First-principles data

With r²SCAN+rVV10, we obtain for 1T-ZrS2 monolayer, free-standing, with adjacent upper-face and lower-face S vacancies at minimum separation and one Ir atom (at its landing site) (remark: the spin state depends on the k-mesh) a Hirshfeld magnetic moment of Ir of 0.00 μB and a spin moment of the whole cell (N↑ − N↓) of 1 μB.
With r²SCAN+rVV10, we obtain for 1T-HfS2 monolayer, free-standing, with adjacent upper-face and lower-face S vacancies at minimum separation and one Ir atom (at the first-order saddle point of the penetration path) (remark: the spin state depends on the k-mesh) a Hirshfeld magnetic moment of Ir of 0.01 μB and a spin moment of the whole cell (N↑ − N↓) of 1 μB.
Calculations on single-atom Ir on a suspended graphene sheet with a 4N-substituted divacancy rim (at its landing site) with r²SCAN+rVV10 (remark: the spin state depends on the k-mesh) yield a Hirshfeld magnetic moment of Ir of 0.57 μB and a spin moment of the whole cell (N↑ − N↓) of 1 μB.
Calculations on one Ir atom on free-standing pristine monolayer 1T-TiS2 (at its deepest site) with r²SCAN+rVV10 (remark: the spin state depends on the k-mesh) yield a Hirshfeld magnetic moment of Ir of 0.00 μB and a spin moment of the whole cell (N↑ − N↓) of 0.07 μB.